First-principles data

compound & system & theory & remark & log10 of the reaction probability per surface collision at 250 °C \\
\hline
pristine TiN(100) & reaction RuO4 → RuO3* + O* at a full inhibitor layer of iodoethane (bound by EtI → C2H5* + I*; 1.7 per nm²), less one molecule per cell,, in-plane cell area 1.78 nm², pressure of the gas 10 Pa & transition-state theory on r2SCAN+rVV10 & not checked against measurements; from a constrained structure, not a true saddle; its electronic state is in doubt; no saddle was found; with estimated vibrations & 0.0 \\